DFT results

formula & space group & case & method & remark & result \\
\hline
hydroxylated ($\bar{1}$11) face of monoclinic-phase HfO$_{2}$ with singly coordinated OH at 2.3 nm⁻² and bridging OH at 2.3 nm⁻² & - & gain peak (mostly the O-H stretch of hydrogen-bonded OH bonded to two Hf; the 3rd highest in wavenumber of 3 such) in the infrared difference spectrum (after less before, reacting groups only, field normal to the surface, 20 cm-1 line width) of the step (O)2HfCl2* + H2O → (O)2HfCl(OH)* + HCl (earlier: HfCl4 binds at O-H and loses Cl as HCl, then the grafted group loses Cl as HCl to another O-H), simulation cell of 1.3 nm² & r²SCAN+rVV10 & such values missed their lab check in r2SCAN+rVV10; the product may have lower forms & harmonic wavenumber 3115 cm-1 \\
SiO$_{2}$(101) (α-cristobalite, 4.9 single silanols/nm²) & - & band of the torsion of OH bonded to Si (2 modes per cell) at the reacting site before the step Hf-O-H* + HfCl4 → Hf-O-HfCl3* + HCl (earlier: HfCl4 binds at O-H and loses Cl as HCl, then H2O replaces the grafted group's Cl with OH, releasing HCl (three times)), simulation cell of 1.6 nm² & r²SCAN+rVV10 & such values missed their lab check in r2SCAN+rVV10 & harmonic wavenumber (intensity-weighted mean) 828 cm-1 \\
β-Si$_{3}$N$_{4}$(0001) functionalized with NH$_{2}$ at 6.0/nm² and NH at 6.0/nm² & - & band of the C-H stretch of CH3 bonded to O (mixed with the antisymmetric C-H stretch of CH3 bonded to O; one mode per cell) at the reacting site after the step N-H* + Hf(OMe)4 → N-Hf(OMe)3* + MeOH, simulation cell of 1.5 nm² & DFT (PBEsol) & such values missed their lab check in r2SCAN+rVV10; the product may have lower forms & harmonic wavenumber 2905 cm-1 \\
dimerized Si(100)-(2×1) slab with one Si–NH$_{2}$ and one Si–H bond per dimer (all Si–NH$_{2}$ on the same side of the row) & - & band of the antisymmetric Si-C stretch of CH3 bonded to Si (mixed with the rock of CH3 bonded to Si; 2 modes per cell) at the reacting site after the step N-H* + SiMe3(NMe2) → N-SiMe3* + HNMe2, simulation cell of 1.2 nm² & r²SCAN+rVV10 & the product may have lower forms & harmonic wavenumber (intensity-weighted mean) 691 cm-1; harmonic wavenumber with D in place of H 566 cm-1 \\
alpha-CaF$_{2}$ & - & O-on-F substitution neighboring a vacant F site, charge 0, C2v symmetry, local vibrational mode: the highest of 3 & DFT (r2SCAN) & - & harmonic wavenumber 508 cm-1; harmonic wavenumber (¹⁸O in place of ¹⁶O at the defect's O) 488 cm-1 \\
ZrSiO4 & I41/amd & P on Si's site next to a vacancy of Zr, charge -3, C2v symmetry, local vibrational mode: the 2nd highest of 2 & DFT (r2SCAN) & its lab check passed, but had no case like this; may lie within the host's longitudinal optical band & harmonic wavenumber 1143 cm-1 \\